Simulation summary

We ran r²SCAN+rVV10 with HSE06 band edges on interstitial silver (Ag_i) in InAs (indium arsenide) (using elemental reference phases for the atomic chemical potentials) (remark: a lower state may be missing; not checked against measurements) and found that its E_form (E_F at midgap) is 0.85 eV and its q minimizing the formation energy E_f(q) at E_F = E_g/2 above the VBM is 1 e. We ran rev-vdW-DF2 with HSE06 band edges on As on Ga's site in zinc-blende GaSb (F-43m) (with the pure elements as reservoirs) (remark: an unsure finite-size correction; not checked against measurements) and found that its E_form (E_F at midgap) is 1.53 eV and its q minimizing the formation energy E_f(q) at E_F = E_g/2 above the VBM is 0.00 e. We ran rev-vdW-DF2 with HSE06 band edges on arsenic replacing silicon (AsSi) in FeSi-type ruthenium monosilicide (using elemental reference phases for the atomic chemical potentials) (remark: an unsure finite-size correction; not checked against measurements) and found that its E_form (E_F at midgap) is 1.25 eV and its q minimizing the formation energy E_f(q) at E_F = E_g/2 above the VBM is 1 e. We ran rev-vdW-DF2 with HSE06 band edges on interstitial zinc (Zn_i) in beta-silicon nitride (using elemental reference phases for the atomic chemical potentials) (remark: a lower state may be missing; not checked against measurements) and found that its E_form (E_F at midgap) is 3.52 eV and its q minimizing the formation energy E_f(q) at E_F = E_g/2 above the VBM is 0.00 e. We ran r²SCAN with HSE06 band edges on interstitial platinum (Pt_i) in alpha-quartz silica (P3_221) (using elemental reference phases for the atomic chemical potentials) (remark: a lower state may be missing; not checked against measurements) and found that its E_form (E_F at midgap) is 4.84 eV and its q minimizing the formation energy E_f(q) at E_F = E_g/2 above the VBM is 0.00 e. When interstitial magnesium (Mg_i) in 2H-tungsten diselenide (using elemental reference phases for the atomic chemical potentials) is calculated with rev-vdW-DF2 with HSE06 band edges (remark: a lower state may be missing; not checked against measurements), the E_form (E_F at midgap) is 0.90 eV and the q minimizing the formation energy E_f(q) at E_F = E_g/2 above the VBM is 2 e. When rhodium replacing silicon (RhSi) in Si2ON2 (disilicon dinitride oxide) (Cmc2_1) (using elemental reference phases for the atomic chemical potentials) is calculated with DFT-HSE06 (remark: a hybrid suits this metal reservoir poorly; not checked against measurements), the E_form (E_F at midgap) is 7.32 eV, the q minimizing the formation energy E_f(q) at E_F = E_g/2 above the VBM is -1 e, the formation energy (charge +1, Fermi level at VBM) is 6.51 eV, the formation energy (charge 0, Fermi level at VBM) is 7.86 eV, the formation energy (charge -1, Fermi level at VBM) is 10.62 eV and the formation energy (charge -2, Fermi level at VBM) is 14.78 eV. We ran DFT-HSE06 on hydrogen replacing oxygen (HO) in romarchite (tin monoxide) (using elemental reference phases for the atomic chemical potentials) (remark: an unsure finite-size correction; not checked against measurements) and found that its E_form (E_F at midgap) is 3.64 eV, its q minimizing the formation energy E_f(q) at E_F = E_g/2 above the VBM is 1 e and its formation energy (charge +1, Fermi level at VBM) is 3.47 eV. We ran DFT-HSE06 on interstitial Fe in alpha-Ga2O3 (R-3c) (with the pure elements as reservoirs) (remark: a lower state may be missing; a hybrid suits this metal reservoir poorly; not checked against measurements) and found that its E_form (E_F at midgap) is 0.38 eV, its q minimizing the formation energy E_f(q) at E_F = E_g/2 above the VBM is 2 e, its formation energy (charge +4, Fermi level at VBM) is -7.21 eV, its formation energy (charge +3, Fermi level at VBM) is -6.32 eV, its formation energy (charge +2, Fermi level at VBM) is -4.25 eV and its formation energy (charge +1, Fermi level at VBM) is 0.21 eV. When niobium replacing hafnium (NbHf) in baddeleyite-type hafnium oxide (using elemental reference phases for the atomic chemical potentials) is calculated with rev-vdW-DF2 with HSE06 band edges (remark: not checked against measurements), the E_form (E_F at midgap) is 2.33 eV and the q minimizing the formation energy E_f(q) at E_F = E_g/2 above the VBM is 1 e. When interstitial cobalt (Co_i) in Ge (germanium) (using elemental reference phases for the atomic chemical potentials) is calculated with rev-vdW-DF2 with HSE06 band edges (remark: an unsure finite-size correction; a lower state may be missing; not checked against measurements), the E_form (E_F at midgap) is 2.29 eV and the q minimizing the formation energy E_f(q) at E_F = E_g/2 above the VBM is 0.00 e. When interstitial K in ZnInGaO4 (R3m) (with the pure elements as reservoirs) is calculated with DFT-HSE06 (remark: a lower state may be missing; not checked against measurements), the E_form (E_F at midgap) is 2.17 eV, the q minimizing the formation energy E_f(q) at E_F = E_g/2 above the VBM is 1 e and the formation energy (charge +1, Fermi level at VBM) is 0.66 eV.